r2SCAN meta-GGA gives an O atom (bonded to 2 In, 1 Ga and 1 Zn; 3.34 Å from the defect) at an O vacancy (charge +2; the missing O was bonded to 3 In and 1 Ga; nearest metals In at 2.2 Å, Ga at 2.2 Å, In at 2.4 Å, In at 2.9 Å and Zn at 3.5 Å) in amorphous InGaZnO4 (remark: such values missed their lab check; a learned potential made the glass) a quadrupole coupling C_Q of ¹⁷O of -2.15 MHz and a field-gradient asymmetry η of 0.62.